Calculated properties

[DFT-HSE06] BN in F-43m, Cd on B's site (remark: this charge state isn't settled): nearest-neighbour Cd–N distance, charge state +1 = 1.92 angstrom, Cd displacement from the ideal lattice site, charge state +1 = 0.01 angstrom, nearest-neighbour Cd–N distance, charge state -1 = 1.92 angstrom, Cd displacement from the ideal lattice site, charge state -1 = 0.01 angstrom